Simulation summary

vdW-DF2 predicts that Sn(NMe2)4 adsorbed on bare Ni(111) (coverage 1.20 per nm², intact) has a shortest adsorbate–surface N–Ni distance of 2.02 angstrom.